DFT results

crystal, symmetry, case, functional, calculated E_g [eV]
magnesium zinc telluride (Mg₃ZnTe₄), "Cmmm, No. 65", uniaxial [001] strain of +1.5%, HSE06@PBE, 0.7